Calculated properties

Fm-3m SrSe(100)/I4/mcm RbN₃(001) stack
functional: r2SCAN+rVV10
work of separation (WoS): 0.506 J m-2
shortest nearest-neighbor distance across the interface: 2.73 Å
dipole potential step across the interface: 0.313 eV